First-principles data

Zr4Mo3Re3Tc2 in Pm, monoclinic; r2SCAN meta-GGA; density: 11.05 g/cm3; E_compound − E_competing phases: 20 meV per atom; cohesive energy per atom: 6.48 eV/atom; N(E_F): 0.92 per eV per atom
LiSiAsO5 in P321, trigonal; r2SCAN meta-GGA; density: 3.69 g/cm3; E_compound − E_competing phases: 127 meV per atom; cohesive energy per atom: 4.99 eV/atom
GaGeP in P3m1; r2SCAN meta-GGA; density: 4.54 g/cm3; E_compound − E_competing phases: 29 meV per atom; cohesive energy per atom: 3.69 eV/atom
LuMgGaO4 in R3m, rhombohedral; r2SCAN meta-GGA; density: 6.63 g/cm3; E_compound − E_competing phases: 40 meV per atom; cohesive energy per atom: 5.85 eV/atom
Au5Si3 in P2/m, monoclinic; r2SCAN meta-GGA; density: 11.36 g/cm3; cohesive energy per atom: 3.76 eV/atom; N(E_F): 0.224 per eV per atom
MgCo2O4 (magnesium cobaltite) in Pnma, orthorhombic; r2SCAN meta-GGA; density: 5.77 g/cm3; E_compound − E_competing phases: 67 meV per atom; cohesive energy per atom: 4.99 eV/atom
YBiHf2O7 in Cc, monoclinic; r2SCAN meta-GGA; density: 8.28 g/cm3; cohesive energy per atom: 6.79 eV/atom
Mg2HfIr2Ag in P4/mmm, tetragonal; r2SCAN meta-GGA; density: 11.91 g/cm3; E_compound − E_competing phases: 40 meV per atom; cohesive energy per atom: 5.14 eV/atom; N(E_F): 0.23 per eV per atom
Pt4ZnSi3 in R3, rhombohedral; DFT (PBEsol); density: 13.61 g/cm3; E_compound − E_competing phases: 151 meV per atom; N(E_F): 0.28 per eV per atom
ScNb5Sn2 in P-4m2, tetragonal; DFT (PBEsol); density: 8.30 g/cm3; E_compound − E_competing phases: 101 meV per atom; N(E_F): 1.36 per eV per atom
Pt5SbTe2 in I4/mmm; r²SCAN+D4; density: 14.24 g/cm3; E_compound − E_competing phases: 107 meV per atom; N(E_F): 0.59 per eV per atom
Ga5N4 in P3m1; r2SCAN meta-GGA; density: 6.01 g/cm3; E_compound − E_competing phases: 98 meV per atom; cohesive energy per atom: 4.19 eV/atom; N(E_F): 0.06 per eV per atom
KSr2Bi in Cmcm, orthorhombic; r²SCAN+rVV10; density: 3.78 g/cm3; cohesive energy per atom: 2.40 eV/atom
Cu2AuTaTe4 in P-42m, tetragonal; r²SCAN+rVV10; density: 7.81 g/cm3; E_compound − E_competing phases: -5 meV per atom; cohesive energy per atom: 4.07 eV/atom
RhBi3 in Pnma, orthorhombic; r²SCAN+rVV10; density: 11.25 g/cm3; E_compound − E_competing phases: 41 meV per atom; cohesive energy per atom: 3.50 eV/atom; N(E_F): 0.53 per eV per atom [observed: density 11.34 g/cm³ (powder, 293 K, annealed at 250 C, immersion in CCl4)]
InGeS3 in P-31m, trigonal; r²SCAN+rVV10; density: 4.19 g/cm3; E_compound − E_competing phases: 6 meV per atom; cohesive energy per atom: 3.76 eV/atom
K2FeO4 (potassium ferrate) in Pnma, orthorhombic; r²SCAN+U; density: 2.90 g/cm3; E_compound − E_competing phases: 73 meV per atom [observed: density 2.829 g/cm³]
Cu3O2 in Cmmm, orthorhombic; r²SCAN+U; density: 4.74 g/cm3; E_compound − E_competing phases: 55 meV per atom
Zr5Pt3 in P63/mcm, hexagonal; r2SCAN meta-GGA; density: 10.86 g/cm3; E_compound − E_competing phases: 16 meV per atom; cohesive energy per atom: 6.59 eV/atom; N(E_F): 0.97 per eV per atom
MoNOF7 in P-1, triclinic; r²SCAN+rVV10; density: 3.45 g/cm3; E_compound − E_competing phases: -23 meV per atom; cohesive energy per atom: 4.05 eV/atom
Hf4TeS in P63/mmc, hexagonal; r2SCAN meta-GGA; density: 11.36 g/cm3; E_compound − E_competing phases: 81 meV per atom; cohesive energy per atom: 5.95 eV/atom; N(E_F): 0.28 per eV per atom
HfTiBe2Si2 in P-3m1, trigonal; r2SCAN meta-GGA; density: 6.25 g/cm3; E_compound − E_competing phases: 19 meV per atom; cohesive energy per atom: 5.28 eV/atom; N(E_F): 0.17 per eV per atom
Bi3S4 in R-3m, rhombohedral; r2SCAN meta-GGA; density: 6.60 g/cm3; E_compound − E_competing phases: 111 meV per atom; cohesive energy per atom: 2.94 eV/atom; N(E_F): 0.31 per eV per atom
Sr2AlGeO6 in Fm-3m; DFT (PBEsol); density: 5.62 g/cm3; E_compound − E_competing phases: 62 meV per atom; N(E_F): 0.42 per eV per atom